DFT results

LDA predicts that a Ti-on-Ta substitution (TiTa) in ferroelectric TaLiO3 (R3c) (site fraction 1/8) (remark: doubtful: it includes the strain energy of another functional's geometry) has a substitutional energy of 2.48 eV.
PBEsol predicts that a Sb-on-Sn substitution (SbSn) (site 2 of 2) in rhombohedral Sn2ZnMgO6 (R3) (site fraction 1/8) (remark: doubtful) has a substitutional energy of 1.70 eV.
PBEsol predicts that an Y-on-Sr substitution (YSr) in tetragonal Al4Sr (I4/mmm) (site fraction 1/5) has a substitutional energy of 0.17 eV.
MACE-MPA-0 (machine-learned potential) gives an O-on-N substitution (ON) (next to 1 Ge and 3 Si) in orthorhombic GeSi2N4 (Imma) (site fraction 1/16) a substitutional energy of -1.77 eV.
WC gives Zr substituting for Ti (site 3 of 3) in Ti4Nb3Al9 (P4/mmm) (1 in 8) (remark: doubtful: it includes the strain energy of another functional's geometry) a substitutional energy of -0.15 eV.
r2SCAN predicts that a Ga-on-As substitution (GaAs) in tetragonal Zn2Ni2SbAs (P4mm) (site fraction 1/4) (remark: doubtful: it includes the strain energy of another functional's geometry) has a substitutional energy of -0.44 eV.
LDA gives an Ag-on-Au substitution (AgAu) in rhombohedral AuSbTe2 (R3m) (site fraction 1/7) (remark: doubtful: it includes the strain energy of another functional's geometry) a substitutional energy of 0.17 eV.
PBE gives a S-on-N substitution (SN) (next to 3 Al and 1 Sc) in monoclinic Al4ScYN6 (Cm) (site fraction 1/18) a substitutional energy of 2.33 eV.